Ti5Ru4Ga [P4/mmm]
functional: DFT (r2SCAN)
D(E) averaged from about 0.4 eV below to about 0.4 eV above E$_{F}$: 0.539 states/eV per atom

rhombohedral In$_{2}$Ga$_{6}$P$_{7}$As [R3m, no. 160], B substituting for Ga (site 6 of 6), site fraction 1/18
functional: hybrid DFT (HSE06)
computed maximum bandgap in the neighbourhood of the Fermi energy: 1.267 eV
computed energy of the lowest unoccupied state relative to the highest occupied state: 1.267 eV

ScVO3 [R-3]
functional: AM05
net magnetic moment μ: 0.40 μ_B/atom

tetragonal Hf$_{4}$RhCu [P4/mmm, no. 123], Ag substituting for Cu, site fraction 1/4
functional: hybrid DFT (HSE06)
D(E) averaged from about 0.4 eV below to about 0.4 eV above E$_{F}$: 0.465 states/eV per atom

SnGe4Si [Cm], (010) surface, 8.2 Å film, hydrogen-capped
functional: r²SCAN+D3(BJ)
remark: doubtful: it includes the strain energy of another functional's geometry
excess energy per unit surface area vs. the bulk and free H$_{2}$ molecules: 0.401 J m⁻²

CdI2-type stannic selenide, P substituting for Se, site fraction 1/18
functional: r²SCAN+D3(BJ)
a-axis length: 3.844 Å
lattice constant c: 5.995 Å
average distance from the dopant site to its 3 nearest neighbors: 2.599 Å
change in cell volume per atom: -2.680 %

Mg4IrPdIn2 [P-6m2]
functional: DFT (r2SCAN)
E$_{form}$: -0.41 eV/atom

tetragonal Rb$_{3}$Mn$_{2}$Br$_{7}$ [I4/mmm, no. 139], neutral Br vacancy (site 1 of 3), 24-site supercell
functional: DFT (r2SCAN)
remark: not the ground state; doubtful: the moment doesn't fit the electron count, so bands are partly filled on this k-mesh
M$_{tot}$ per cell: 19.22 μ_B
largest on-site spin moment: 4.462 μ_B

IrNi3CuAl5 [P4mm], (110) surface, 8.2 Å film
functional: hybrid DFT (HSE06)
remark: doubtful: it includes the strain energy of another functional's geometry
surface energy γ: 1.70 J m⁻²

orthorhombic HgZn$_{4}$STe$_{4}$(100) surface [Imm2, no. 44], slab thickness = 8.5 Å
functional: hybrid DFT (HSE06)
computed minimum direct band gap: 2.412 eV

tetragonal Y$_{6}$Sn$_{3}$N$_{2}$ [I4/mmm, no. 139]
functional: SevenNet-0 (machine-learned potential)
Hill-averaged shear modulus G$_{H}$: 18.78 GPa
modulus of elasticity (Hill average): 51.73 GPa
second-order elastic constant C$_{11}$: 103.9 GPa
second-order elastic constant C$_{12}$: 70.43 GPa
second-order elastic constant C$_{13}$: 46.96 GPa
second-order elastic constant C$_{33}$: 98.49 GPa

Hg4ZnSe2Te3 [Imm2], (100) surface, 4.4 Å film
functional: DFT (PBEsol)
conduction band minimum below the vacuum level: 4.06 eV

trigonal Na$_{3}$InCl$_{6}$, Te substituting for Cl, site fraction 1/24
functional: DFT (r2SCAN)
M$_{tot}$ per cell: 1 μ_B
largest on-site spin moment: 0.566 μ_B

triclinic Pd$_{8}$Al$_{7}$Ir [P1, no. 1], middle pair
functional: hybrid DFT (HSE06)
D(E) averaged from about 0.4 eV below to about 0.4 eV above E$_{F}$: 0.307 states/eV per atom

Sc3Au2Ga4 [C2/m], Si substituting for Ga (next to 1 Au and 2 Ga), 1 in 16
functional: hybrid DFT (HSE06)
substitution energy E$_{sub}$: 0.27 eV

tetragonal U$_{2}$N$_{2}$ICl [P4mm, no. 99]
functional: SevenNet-l3i5 (machine-learned potential)
atomic volume: 23.1 A^3/atom

monoclinic VNiGe [P2$_{1}$/m, no. 11]
functional: DFT (PBEsol)
bulk modulus: 192 GPa

tetragonal Cu$_{5}$Al$_{4}$ [I4/mmm, no. 139]
functional: r²SCAN+rVV10
E$_{form}$: -0.16 eV/atom

Cu3AsS4 [Pmn21], Sb substituting for S (site 2 of 3), 1 in 16
functional: DFT (r2SCAN)
computed energy of the lowest unoccupied state relative to the highest occupied state: 0.000 eV

rhombohedral Fe$_{2}$Co$_{2}$Ge(0001) surface [R$\bar{3}$m, no. 166], slab thickness = 8.2 Å
functional: DFT (r2SCAN)
work function φ: 3.98 eV

monoclinic Ca$_{2}$In$_{2}$Bi$_{3}$(100) surface [C2/m, no. 12], slab thickness = 8.1 Å
functional: hybrid DFT (HSE06)
D(E) averaged from about 0.2 eV below to about 0.2 eV above E$_{F}$: 0.608 states/eV per atom

Sc4N2Se3 [C2/m], (010) surface, 7.3 Å film
functional: HSEsol
conduction band minimum below the vacuum level: 2.98 eV

monoclinic Mo$_{5}$Se$_{8}$Te$_{2}$ [Cm, no. 8], free-standing 2D crystal, 1-layer slab
functional: hybrid DFT (HSE06)
valence band maximum below the vacuum level: 5.54 eV

orthorhombic Pb$_{3}$SeTe$_{2}$(100) surface [Pmmn, no. 59], slab thickness = 8.9 Å
functional: DFT (r2SCAN)
average nearest-neighbor distance: 2.953 Å
height difference between the highest and lowest nuclei in the film: 7.191 Å
closest atom–atom distance: 2.837 Å